Calculated properties

formula	symmetry	system	method	result
BaGa2GeSe6	P1	-	HSE06	ΔH_f -0.96 eV atom⁻¹
CuPdS2	P42/mmc	-	r2SCAN	volume 18.1 Å³ per atom
zirconium thallium carbide MAX phase	-	(10-12)-oriented surface	r2SCAN	work function 3.21 eV
C11H15BF2	P-1	-	G0W0 from r2SCAN, before the exciton	one-shot GW bandgap before subtracting the exciton binding energy 5.99 eV